Calculations on the reaction Al(CH3CH(CH2)CH3)3* → Al(CH3CH(CH2)CH3)2* + CH3CH(CH2)CH3* on Al-terminated RuAl(100) precovered with 2.5 (Cp) per nm² (1.61 nm² cell) with r²SCAN+rVV10//rev-vdW-DF2 (remark: the same calculation in rev-vdW-DF2 missed its lab check on clean surfaces' barriers) yield an activation energy from the adsorbed reactant of 0.91 eV and a transition-state energy relative to the gas-phase reactant of -0.10 eV. Calculations on the elementary step CH3CH2I* → CH3CHI* + H* on CH2CHCH2-covered Rh(111) with 3.0 preadsorbed CH2CHCH2 per nm² (slab area 1.01 × 10⁻¹⁴ cm² per cell) with optB88-vdW//rev-vdW-DF2 (remark: not checked against measurements; the layer rearranges into a higher form than its reference, and a lower one may exist; an adsorbed state may be short-lived) yield a reaction energy E_rxn, non-interacting separate adsorbates of 0.48 eV. Calculations on Zn/W co-doped zinc-blende GaN (6.25% Zn and 2.08% W, as fractions of cation sites) (unstressed, disorder represented by a single Ga44Zn3WN48 quasirandom cell) with PBEsol (remark: not checked against measurements) yield a cell length a of 4.510 Å. Calculations on the (0001) face of α-quartz (SiO2), originally adsorbate-free and capped by Si-O-Si bridges, with 3.5 × 10¹⁴ O atoms/cm² each replaced by 2 Cl (periodic surface cell, 1.44 nm² in area) with rev-vdW-DF2//r²SCAN+rVV10 (remark: a rebuilt layer, which a real surface needn't reach) yield a surface-modification-induced change in vacuum level relative to the electrostatic potential at the slab center of -0.05 eV. Calculations on the band of the rock of NH2 bonded to two Hf (2 modes per cell) at the reacting site before the step N-H* + MoO2Cl2 → N-MoO2Cl* + HCl on amine-functionalized monoclinic HfO2(001) (3.8 bridging NH2 per nm², 3.8 bridging OH per nm²) (computational cell 1.1 nm² in area) with PBEsol (remark: not checked against measurements; rough, from few k-points) yield a sum of the two in-plane components of the infrared intensity per cell of 54 km/mol. Calculations on polar orthorhombic (Pca21) ZrO2 with Er on 6.25% of the cation sites and compensating vacancies on 1.56% of the O sites (biaxially strained (+2%) (001) film, single Zr30Er2O63 SQS, coherent polarization reversal, O-crossing path through Pbcm (cation planes traversed)) with HSE06 on r²SCAN+rVV10 geometries (remark: 4f levels left out) yield a computed energy band gap (at the transition state) of 4.4 eV. Calculations on AlMe2(OiPr) adsorbed on bare wurtzite ZnO(10-10) (adsorbed as the whole molecule, 0.75 per square nanometre) with r²SCAN+rVV10 (remark: not checked against measurements; counts from the monomer, though the vapour can be largely dimers) yield an E_slab+ads − E_slab − E_ads,free of -3.25 eV. With r2SCAN, we obtain for an O atom (bonded to 3 In and 1 Zn at 2.01 to 2.24 Å) in amorphous In-Zn oxide (In:Zn = 5:1) (defect-free, quenched sample 5) (remark: such values missed their lab check; a learned potential made the glass) an electric quadrupole coupling constant C_Q of the O-17 nucleus of 3.03 MHz and an electric field gradient asymmetry parameter of 0.58. Calculations on AlHI on θ-CuAl2(101), Al/Cu termination with rev-vdW-DF2 yield a shortest Al-Cu distance (adsorbate Al, surface Cu) of 2.38 Å, a shortest Al-Al bond length at the adsorbate/surface interface of 2.75 Å, a shortest H-Al distance (adsorbate H, surface Al) of 1.80 Å, an aluminum–hydrogen bond length in the adsorbate of 1.70 Å and an aluminum–iodine bond length in the adsorbate of 2.51 Å. Calculations on H interstitial near Si3N4 on both polar faces of GaN (depth 2.7 Å in a-Si3N4 from interface 1 (Ga-face GaN (0001) against Si3N4), coordinated by 1 N at q = +2, by 1 Si at q = -1, EF = E_VBM(GaN), H2-molecule reference) with r2SCAN (remark: one site in one model; the defect moves or rebonds away from this site; not checked against measurements) yield a formation energy of the defect with charge q = +2 of -1.39 eV and a formation energy of the defect with charge q = +1 of -1.95 eV. Calculations on a dangling-bond center P2O≡In• near the interface between Al2O3 and an In-terminated InP(001) substrate (0.4 Å into the InP from interface 2, the lower cation-terminated (001) face of InP against Al2O3, total charge 0, reaction: In• + HCl → In-Cl + H) with RPBE (remark: one path at one site in one model; the released atom ends up bonded, not free; may include a change elsewhere in the stack; not checked against measurements) yield an EIS − E(DB⁰) − E(HCl, gas) of 1.00 eV, an energy at the top of the minimum-energy path relative to the unreacted neutral dangling bond and isolated HCl of 1.27 eV and a relative energy of the final state (zero: separated neutral dangling bond and HCl gas molecule) of -0.19 eV. With PBEsol, we obtain for perovskite CaTiO3 with 1 Bi for Ca and 1 Sc for Ti in 8 formula units (one quasi-random cell, stress-free, space group P1) (remark: not checked against measurements) a lowest zone-centre optical mode frequency (40-atom cell, LO–TO splitting neglected) of 66 cm⁻¹ and a highest Γ-point optical phonon frequency (40-atom cell, without LO-TO splitting) of 782 cm⁻¹.